## β-Si3N4(0001) with 6.0 OH/nm² and 6.0 NH/nm², reaction OH* + Hacac → acac* + H2O (Hacac = acetylacetone (enol)), lateral cell area 1.50 nm², under 10 Pa of gas
transition-state theory on ωB97M-V//r²SCAN+rVV10 results
remark: r2SCAN+rVV10 missed its lab check on sticking probabilities; the slab has a lower form
k_B T² d ln k/dT for the reaction from the adsorbed state at 250 °C: 2.19 eV
decadic logarithm of the rate coefficient in s⁻¹ for reaction out of the adsorbed state at 250 °C: -9.6
log10 of the reverse rate constant in s⁻¹ at 250 °C: -5.7
decadic logarithm of the reaction probability per incident molecule at 250 °C: -19.7

## hydroxylated (0001) surface of α-Al2O3 at a bridging OH coverage of 15.3 nm⁻², band of the bend of OH bonded to two Al (one mode per cell) at the reacting site after the step O-H* + SiH3(NSi2H6) → O-SiH3* + disilazane, 1.4 nm² supercell
r²SCAN+rVV10 results
remark: such values missed their lab check in r2SCAN+rVV10; the product may have lower forms
harmonic frequency: 873 1/cm
harmonic freq. (deuterated, H → D): 680 1/cm

## bare hexagonal La2O3(0001), reaction MoO2Cl2 → MoO2Cl* + Cl* (dissociative adsorption), surface cell area 1.20 nm²
rev-vdW-DF2//r²SCAN+rVV10 results
remark: not checked against measurements
adsorption energy before reaction (negative if bound): -2.21 eV
reaction energy relative to the separated reactants: -2.71 eV

## Ni3Ga (Pm-3m), superlattice intrinsic stacking fault on the (111) plane, R = 1/3[-1-12]
r2SCAN meta-GGA results
remark: this method missed its lab check
fault energy per unit area: -11.0 mJ/m²

## amorphous HfO2 with 6.7 OH per nm², reaction O-H* + Ta(NMe2)5 → O-Ta(NMe2)4* + HNMe2 (first ligand exchange), 1.19 nm² cell
r²SCAN+rVV10 results
remark: one patch of a glass that a learned potential made
d(H–N) at the TS (bond formed): 1.37 angstrom
d(Ta–O) at the TS (bond formed): 2.19 angstrom
R(O-H) in the transition-state geometry, bond broken: 1.13 angstrom
R(Ta-N) in the transition-state geometry, bond broken: 2.26 angstrom
lower bound on ν_imag at the transition state: 335 1/cm

## K4Au7Ge2 (R-3m), r²SCAN geometry
r2SCAN meta-GGA results
a-axis ρ₀λ figure of merit in the constant-mean-free-path approximation: 55.4 ×10⁻¹⁶ Ω m²
ρλ along the c axis at constant λ: 29.0 ×10⁻¹⁶ Ω m²
resistivity-mean free path product ρλ in the constant-λ approximation (from the orientationally averaged conductivity): 42.5 ×10⁻¹⁶ Ω m²

## clean W(110), ordered monolayer of the thiol C6H6S (R-SH → RS* + ½ H2, R = phenyl), 3.54 molecules/nm², 1 per cell
rev-vdW-DF2 results
remark: this kind of calculation missed its lab check; such tilts were far too large
chain tilt angle from the surface normal: 46 deg

## amorphous Si2N2O, one He atom, at one cell's lowest site, centred 2.58 Å from the nearest atom of the undisturbed glass, closest contact He to O 2.60 Å
PBE0-D3(BJ) on r²SCAN+rVV10 geometries results
remark: not checked against measurements; a learned potential made the glass
solution energy E_sol (gas-phase reference, negative = bound): 0.02 eV

## GaN(0001), with three Cl for every four top Ga atoms, etch step *GaCl + *N + HF(g) + H2O(g) → *GaCl-F + *N-H + H2O(g) (HF splitting its H-F bond over GaCl and N, with H2O as the proton's relay), N site with initial N–Ga bond lengths of 1.93, 1.94, 1.95 and 1.98 Å, cell area 1.05 nm²
RPBE//r²SCAN+rVV10 results
remark: not checked against measurements; a higher saddle may lie on the way; other bonds change too; the polar slab has an unscreened field; the saddle covers only a later part of the step
activation barrier relative to the adsorbed state: 2.06 eV
E_TS relative to the separated reactants: 2.25 eV
overall energy barrier, desorption included (largest energy rise from any state to any later state): 2.25 eV

## gas-phase reaction SiHF3 → SiF2 + HF
CCSD(T)//PBE0-D3(BJ) results
remark: not checked against measurements
reaction enthalpy at 298 K: 292.6 kJ/mol

## Ru(0001), with a full layer of H in fcc hollows, N atom (in C11H24HfN3, which has no bond to the surface; bonded to 2 C and Hf; one of 2 alike) of reacted HfCp(NMe2)3 (turned into C11H24HfN3 (with H from the slab, with no bond to the surface)), coverage 0.99 per nm²
RPBE ΔSCF on r²SCAN+rVV10 geometries results
remark: its lab check passed, but had no case like this; other products may be lower; the hole is probably overscreened in this small cell; a charge-transfer final state, so the main line may lie higher
E_B(N 1s) (E_F = 0, calibrated to one experimental line): 399.20 eV

## the gas-phase dissociation GeMe3(Me-amd)⁺ → GeMe3 + Me-amd⁺ (rearranged), Me-amd: N,N'-dimethylacetamidinato
ωB97M-V//ωB97X-D3(BJ) results
remark: not checked against measurements
fragmentation energy at 0 K: 4.38 eV

## clean Co(0001), MoO2Cl2 adsorbed on a full inhibitor layer of acetic acid (bound by AcOH → C2H3O2* + ½ H2; 6.8 per nm²), 1.47 nm² surface unit cell
rev-vdW-DF2//r²SCAN+rVV10 results
remark: not checked against measurements; the adsorbed precursor is ionized, so this holds only at about one per cell
molecular adsorption energy, E(surface + molecule) − E(surface) − E(molecule): -0.60 eV

## Si–H bond-breaking reaction of SiGe with HF in aqueous media (cluster model: Si(GeH3)2(SiH3)–H), associative attack at 1 molar etchant, with 3 more water molecules included explicitly
ωB97M-V/C-PCM//B3LYP-D4 results
remark: this method missed its lab check
relative Gibbs energy of the pre-reactive complex (25 °C, separated reactants as zero): 43.1 kJ/mol
ΔG of the adduct intermediate with respect to the separate reactants at 25 °C: 100.6 kJ/mol
Gibbs energy change from the separated reactants to transition state 2 (Si–H bond scission accompanied by hydrogen transfer) at 25 °C: 101.6 kJ/mol
ΔG of the product complex vs. separated reactants (25 °C): -24.0 kJ/mol

## wurtzite-phase bulk Al0.67Sc0.33N, ordered alloy with zigzag chains of the rarer cation, stress-free
r²SCAN+rVV10 results
remark: not checked against measurements
edge a of its 12-atom cell: 5.636 Å
edge b of its 12-atom cell: 5.657 Å
edge c of its 12-atom cell: 4.960 Å

## ZrCl4 on clean amorphous InGaZnO4, 0.86 intact molecules per nm²
ωB97M-V//r²SCAN+rVV10 results
remark: not checked against measurements; one small patch, and a learned potential made the glass
ΔE_ads (negative means binding): -3.93 eV

## clean Pt(111), reaction MoCl5 → MoCl4* + Cl* at a full inhibitor layer of (dimethylamino)trimethylsilane (bound by SiMe3(NMe2) → SiC5H14N* + ½ H2; 1.8 per nm²), less one molecule per cell,, 1.67 nm² surface unit cell
optB88-vdW//r²SCAN+rVV10 results
remark: not checked against measurements; an unconfirmed saddle
apparent activation energy relative to the separated reactants: -2.90 eV
ΔE_TS = E_TS(with inhibitor) − E_TS(without inhibitor), best site on each surface: -0.55 eV

## gas-phase ion-pair process e⁻ + Co(CO)(NO)(PH3) → Co(CO)(PH3)⁺ + NO⁻ + e⁻
r²SCAN-D4//ωB97X-D3(BJ) results
remark: not checked against measurements
thermochemical reaction threshold ΔE(0 K): 8.65 eV

## the gas-phase reaction In(tfac)3 → In(tfac)2 + tfac, tfac: trifluoroacetylacetonato
a collision-limit estimate on ωB97M-V//PBE0-D3(BJ) results
remark: not checked against measurements
log10 of an upper bound on the high-pressure rate constant in s⁻¹ at 200 °C: -20.6
log10 of an upper bound on the high-pressure rate constant in s⁻¹ at 300 °C: -13.3
log10 of an upper bound on the high-pressure rate constant in s⁻¹ at 400 °C: -8.1

## gaseous In(C5Me5)⁻, doublet, anion of: (pentamethylcyclopentadienyl)indium
ωB97X-D3(BJ) results
remark: the ion is at best metastable
Hirshfeld charge on In: -0.22 e
Hirshfeld charge on the pentamethylcyclopentadienyl ligand: -0.78 e
Hirshfeld spin population on the In atom: 0.80
Hirshfeld spin population on the pentamethylcyclopentadienyl ligand: 0.19

## a-GaZnO (Ga:Zn = 5:1), O atom (of a hydroxyl; neighbours Ga at 1.89 Å (which has 5 O), Ga at 1.90 Å (5 O); H at 1.004 Å; 1.0 Å from the defect) at interstitial H (charge +1; as a hydroxyl; nearest metals Zn at 2.4 Å, Ga at 2.6 Å, Ga at 2.6 Å, Zn at 2.8 Å and Zn at 2.8 Å)
LAK ΔSCF on r²SCAN geometries results
remark: a learned potential made the glass; without the cell's charged background, about 0.2 eV higher per unit of positive charge
O 1s chemical shift in binding energy, referenced to the average of all O sites in the defect-free film: 0.86 eV

## Zr (P6_3/mmc)
r²SCAN+rVV10 results
cohesive energy per atom: 5.96 eV per atom
measured: Zr (hcp, P63/mmc): cohesive energy = 6.33 eV per atom (heat of sublimation)

## dimerized Si(100) (2×1) fully covered by OH/H pairs, one per dimer, with the OH groups in line along one side of the row, Ga atom (bonded to 3 C, and to O of the surface) of intact adsorbed GaEt3, surface coverage 0.85 nm⁻²
HSE06 ΔSCF on r²SCAN+rVV10 geometries results
remark: its lab check passed, but had no case like this; its calibration, in a metal, may not carry over
Ga 2p3/2 core-level binding energy (CLBE, from the surface's pre-adsorption vacuum level, aligned to one measured peak): 1120.65 eV

## interstitial K solute atom in hydrogenated amorphous silicon carbonitride SiCN:H (21% H), Fermi level in the centre of the gap
r2SCAN meta-GGA results
remark: not checked against measurements; the glass is a bond-switching model; the guest binds to a flaw of the glass in some cells
energetically favored charge state: 1 e

## a-SiO2 with OH:Si = 1:6 (Si36O75H6 cell), one HCl molecule, lowest-energy solute site in one amorphous cell, centred 2.49 Å from the nearest atom of the solute-free host, minimum solute–host separation r(H–O) = 1.69 Å
r²SCAN on r²SCAN+rVV10 geometries results
remark: not checked against measurements; the glass is a bond-switching model
solution energy E_sol (gas-phase reference, negative = bound): -0.25 eV

## the gas-phase dissociative electron attachment e⁻ + As(CF3) → As⁻ + CF3
B2GP-PLYP-D3(BJ)//ωB97X-D3(BJ) results
remark: not checked against measurements
thermochemical reaction threshold ΔE(0 K): 1.55 eV

## clean (-111)-oriented slab of monoclinic ZrO2, etch step CCl4(g) → CCl3 (near the surface, with no covalent bond to it) + Cl (on 1 Zr), where the CCl3 is held as a cation (CCl4 breaking its C-Cl bond), surface unit cell of 1.33 nm²
r²SCAN+rVV10 results
interatomic Cl-C distance in the activated complex (bond cleaved by the reaction): 2.85 angstrom
minimum possible magnitude of the TS imaginary frequency: 50 1/cm

## gaseous SiH(NH2), name: amidohydridosilicon
ωB97X-D3(BJ) results
zero-point vibrational energy: 0.919 eV
harmonic frequency of the softest vibrational mode: 585 1/cm
highest harmonic frequency: 3695 1/cm

## Pca2_1 Hf0.5Zr0.5O2 (100) slab in vacuum (6 cation layers), polar axis c, Hf and Zr in alternate planes, with 1 × (3 O replaced by 2 N) on each face per 26 Å² cell
one-shot HSE06 on r²SCAN+rVV10 orbitals and geometries results
remark: not checked against measurements
surface energy γ (mean of both faces, relative to the crystal and free NH3 and H2O at 0 K): 4.73 J/m2
E − E_ref (ref.: bulk monoclinic P21/c with isolated NH3 and H2O at 0 K): 1321.3 meV per cation
energy of the parent bulk crystal relative to the bulk monoclinic (P21/c) phase: 66.1 meV per cation
total energy change from the clean film per replacement of 3 O by 2 N, with NH3 uptake and H2O release (exothermic if negative): 5.220 eV
ionization energy shift with respect to the bare film (referenced to the bulk band edge, average of both faces): 0.15 eV

## NH2 adsorbed on a free-standing hexagonal BN monolayer, 0.74 intact molecules per nm²
rev-vdW-DF2//r²SCAN+rVV10 results
remark: not checked against measurements
ΔE_ads (negative means binding): -0.16 eV

## dissociative attachment process e + TaH3 → H⁻ + TaH2 in the gas phase
PBE0-D3(BJ)//ωB97X-D3(BJ) results
remark: not checked against measurements; a ground state's spin is unsure
thermochemical reaction threshold ΔE(0 K): 2.47 eV

## gas-phase reaction Al(CH3)2Cl → Al(CH3) + CH3Cl
ωB97M-V//PBE0-D3(BJ) results
remark: not checked against measurements
reaction enthalpy at 298 K: 345.1 kJ/mol